When PbSi2C3 (space group Imm2) is calculated with PBEsol+D3(BJ), the hole mass (harmonic mean over directions) is 0.843 m_e.
We ran PBEsol on KAl₄O₆I (space group #191) and found that its volume is 20.2 Å³/atom.
When KMo₂O₄ (space group #227) is calculated with PBEsol (remark: not the ground state), the energy of formation is -1.53 eV/atom.
When Cs₂PbSnI₆ (space group #83) (-3.6% biaxial strain in the (001) plane, other dimensions held) is calculated with PBEsol, the energy relative to the unstrained cell is 16.56 meV/atom and the mean in-plane stress, positive in tension is -1.746 GPa.
We ran PBE on Er₂CrZn₈ (space group #123) and found that its energy of formation is -0.06 eV/atom.
When In₅P₂As₃ (space group #160) (+1.5% biaxial strain in the (11-20) plane) is calculated with GFN1-xTB (tight binding), the volume is 27.8 Å³/atom.
When Ti₂ZrS₆ (space group #164) is calculated with r2SCAN, the theoretical band gap is 0.43 eV.
We ran PBEsol+U on Mg₂ZrSiO₆ (space group #146) (remark: doubtful) and found that its hole mass (harmonic mean over directions) is 2.507 m_e.
When YSc₄N₅ (space group #166) is calculated with PBEsol (remark: without LO-TO splitting), the top optical phonon is 624 cm-1.
We ran PBEsol on NbMoIr₆ (space group #187) and found that its energy of formation is -0.50 eV/atom.
We ran r2SCAN on PtNiAgCu₅ (space group #25) (+1.5% uniaxial strain along [001]) and found that its theoretical band gap is 0.00 eV.
We ran PBE on SrBaHf₂O₆ (space group #123) and found that its density is 7.787 g/cm³, its mean distance to the nearest neighbour is 2.247 Å, its lattice constant a is 4.166 Å, its lattice constant c is 8.331 Å and its mean distance from the Hf site to its 6 nearest neighbours is 2.083 Å.
We ran PBEsol on magnesium fluoride (space group #205) (at 10 GPa) and found that its static permittivity is 10.5. Measurements on MgF2 (phase not stated) at ambient pressure find a static permittivity of 5.5 (radar frequency).
We ran PBEsol on Ge₃Si (space group #187) (+1% uniaxial strain along [0001]) and found that its energy relative to the unstrained cell is 1.050 meV/atom and its uniaxial stress, positive in tension is 1.600 GPa.
When NbWMo2Se8 (space group Pmm2) (+1.5% biaxial strain in the (010) plane) is calculated with PBE+D3(BJ) (remark: doubtful), the density of states within about 0.4 eV of the Fermi level is 0.272 states/eV per atom.
When CuZnGe2O6 (space group R3) is calculated with PBE (remark: doubtful), the net moment is 0.10 μB/atom.
When CoNiGe₂ (space group #26) is calculated with LDA, the theoretical band gap is 0.00 eV.
We ran PBE on YScTa₂O₈ (space group #3) (+1.6% biaxial strain in the (001) plane) (remark: doubtful) and found that its hole mass (harmonic mean over directions) is 2.641 m_e.
We ran PBEsol on Pb₂AlTaO₆ (space group #123) (+0.5% biaxial strain in the (001) plane) and found that its hole mass (harmonic mean over directions) is 0.477 m_e.
We ran LDA on SrMgTi2O6 (space group I-42m) (remark: doubtful: it includes the strain energy of another functional's geometry) and found that its energy of formation is -3.33 eV/atom.
When ZrTi₃Si₄ (space group #6) is calculated with RPBE, the density of states within about 0.2 eV of the Fermi level is 0.330 states/eV per atom.
When Ba₂ZrTiO₆ (space group #25) (at 3 GPa) is calculated with rigid-ion Morse (force field) (remark: doubtful), the volume is 13.6 Å³/atom.
We ran PET-OMAD-S (machine-learned potential) on TiSiC₂ (space group #156) (P3m1 order with 38% unlike pairs) and found that its bulk modulus is 181 GPa.
We ran mBJ on In₃GaN₄ (space group #215) (+3.6% biaxial strain in the (110) plane) and found that its theoretical band gap is 0.65 eV.
When WReTe₄ (space group #11) (at 6 GPa) is calculated with r²SCAN+rVV10, the density of states within about 0.4 eV of the Fermi level is 0.374 states/eV per atom.
When SiO2 (space group Cc) (+2.4% shear strain between [100] and [010]) is calculated with PBEsol, the mean electron mass is 0.56 m_e. Experiment gives SiO2 (amorphous) an electron mass of 0.5 m_e (film, tunnelling effective mass, thermally grown thin oxide, Fowler-Nordheim tunnelling).
When GeSi₃ (space group #156) is calculated with revPBE, the volume is 21.5 Å³/atom.
We ran PBEsol on Cu₂MgHfO₄ (space group #164) and found that its lattice constant a is 3.264 Å, its lattice constant c is 11.04 Å, its density is 6.418 g/cm³ and its mean distance to the nearest neighbour is 1.863 Å.
We ran MACE-MPA-0 (machine-learned potential) on CdHgAsI (space group R3m) (+0.75% biaxial strain in the (11-20) plane) and found that its volume is 35.3 Å³/atom.
We ran PBEsol on KTlO₂ (space group #227) and found that its energy of formation is -0.60 eV/atom.
We ran MACE-MPA-0 (machine-learned potential) on W₃Mn₃B₄ (space group #38) (+1% uniaxial strain along [001]) and found that its energy relative to the unstrained cell is 0.908 meV/atom and its uniaxial stress, positive in tension is 2.861 GPa.
We ran PBE on Sc₂GaN₃ (space group #164) and found that its theoretical smallest direct gap is 2.004 eV.